Formula & Symmetry & Theory & Density of states within about 0.4 eV of the Fermi level [states/eV per atom] \\
\hline
As₄Se₃O₄ & Amm2 & HSE03 & 0.056 \\